Simulation summary

At the PBE0 level, triclinic Ga₆AsP₄Sb (P1) (remark: doubtful: it includes the strain energy of another functional's geometry) shows a mixing enthalpy with respect to Cm Ga₆P₅Sb and Cm Ga₆As₅Sb of -0.439 meV atom⁻¹.
At the DFT-r2SCAN level, Mo substituting for Si in C40 CrSi₂ (P6₂22) (1 in 18) shows a substitutional energy of 2.81 eV.